Computed values

Within r2SCAN+rVV10//rev-vdW-DF2, transfer of the cyclic CCHCHCHCH ligand from adsorbed Ru(cyclo[CCHCHCHCH])(CH3)(CO)2 to the Ru(0001) surface, giving Ru(CH3)(CO)2* and cyclo[CCHCHCHCH]* (remark: the same calculation in rev-vdW-DF2 missed its lab check) is found to have a barrier height from the adsorbed reactant to the transition state of 1.03 eV.
MoF5* dissociation to MoF4* + F* at the (321) surface of molybdenum was studied in r2SCAN+rVV10//rev-vdW-DF2 (remark: the same calculation in rev-vdW-DF2 missed its lab check; it probably has a faster way to split), where its barrier height from the adsorbed reactant to the transition state equals 0.01 eV and its transition-state level on the energy profile, with the gas-phase reactant as zero equals -5.24 eV.